DFT results

With r²SCAN, we obtain for trigonal BaTaSbO6 in #149 a magnetic moment of 0.00 μB/atom.
Calculations on cubic Li2NiAl in #216 with r²SCAN yield a magnetic moment of 0.00 μB/atom.
With r2SCAN+D4, we obtain for BN in P-3c1 a magnetic moment of 0.00 μB/atom.
With r2SCAN+rVV10, we obtain for Ba7Cu2Bi in P3m1 a magnetic moment of 0.08 μB/atom.
Calculations on Ni21Sn2B6 in Fm-3m with r²SCAN yield a magnetic moment of 0.05 μB/atom.
With r2SCAN+rVV10, we obtain for orthorhombic Mg4N2S in #62 a magnetic moment of 0.00 μB/atom.
With r²SCAN, we obtain for orthorhombic MnNi in #74 a magnetic moment of 0.00 μB/atom.
With HSE, we obtain for rhombohedral Sc3AlO6 in #146 a magnetic moment of 0.00 μB/atom.